Calculated properties

| formula | symmetry | system | experiment | functional | mean electron effective mass [m_e] |
|---|---|---|---|---|---|
| Sn2MgBr6 | C2/m | - | - | M06-SX | 0.45 |
| cubic potassium metatantalate | - | under biaxial strain of +2% in the (110) plane | unstrained KTaO3 (perovskite, Pm-3m): electron mass 0.8 m_e (density-of-states, Seebeck coefficient) | DFT (LDA) | 0.39 |
| AgCNSe | Pnnm | under biaxial strain of -1.2% in the (010) plane | - | DFT (PBEsol) | 0.47 |
| In2TeSe | P63mc | - | - | r2SCAN+D3(BJ) | 0.10 |